formula & space group & system & method & result \\
\hline
GeSiO4 & I41md & B substituting for Ge, 1 in 6 & LDA & a-axis length 6.060 Å; cell parameter along the c axis 5.488 Å; average distance from the dopant site to its 6 nearest neighbors 1.929 Å; volume change per atom -0.615 % \\
PbSe & Cmcm, No. 63 & selenium-site tellurium, 1/12 substitution & rev-vdW-DF2 & a-axis length 4.303 Å; b 12.06 Å; cell parameter along the c axis 4.493 Å; average distance from the dopant site to its 5 nearest neighbors 3.185 Å; volume change per atom 1.530 % \\
CdMg5Te6 & C2 & - & LDA & a-axis length 7.216 Å; b 4.213 Å; cell parameter along the c axis 20.43 Å \\
ordered CdSe0.5Te0.5 & R3m, No. 160 & selenium-site arsenic, 1/7 substitution & PBE & a-axis length 4.512 Å; cell parameter along the c axis 22.31 Å; average distance from the dopant site to its 4 nearest neighbors 2.614 Å; volume change per atom -0.405 % \\